First-principles data

NaLiCdO2 (C2/m), +2.25% biaxial strain in the (001) plane | r²SCAN | theoretical band gap: 1.47 eV
Y2Cu2Zn (Immm) | GGA-PBEsol | density of states within about 0.2 eV of the Fermi level: 0.844 states/eV per atom | shear modulus (Hill average): 25.61 GPa | Young's modulus (Hill average): 69.60 GPa | Drude plasma energy (mean over directions): 3.954 eV | resistivity times mean free path, ρλ (mean over directions): 12.03 10⁻¹⁶ Ω m² | Poisson's ratio (Hill average): 0.359
tetragonal BaMgAsCl (P4/nmm) | vdW-DF-cx | theoretical band gap: 1.59 eV
tetragonal HfZrCuIn (I4/mmm), pressurized to 15 GPa | SevenNet-0 (machine-learned potential) | volume: 18.0 Å³/atom
tetragonal BaCaCu (P4/nmm) | GGA-PBEsol | resistivity times mean free path, ρλ (in the basal plane): 15.32 10⁻¹⁶ Ω m² | resistivity times mean free path, ρλ (along c): 18.55 10⁻¹⁶ Ω m² | Poisson's ratio (Hill average): 0.290 | longitudinal speed of sound in a polycrystal: 2.888 km/s | transverse speed of sound in a polycrystal: 1.571 km/s | elastic Debye temperature: 165.1 K
LiNbO3-type ZnTiO3 (R3c) | r²SCANh | theoretical smallest direct gap: 4.205 eV; vs expt.: ZnTiO3 (R-3): band gap = 3.1 eV
ReFe2Ni (P4/mmm), at 2.5 GPa | SOGGA (remark: doubtful: it relaxed to a cell whose proportions differ from the given one's by over 8%; without LO-TO splitting) | highest zone-center phonon frequency: 271 cm-1
TaRh2Zn (Pmmm) | GGA-PBEsol | volume: 14.4 Å³/atom